{"compound": "Ta3WCN3", "space_group": "Pm", "method": "PET-OMAD-S (machine-learned potential)", "remark": "without LO-TO splitting", "highest phonon wavenumber at q = 0 (without LO–TO splitting) [cm⁻¹]": 691}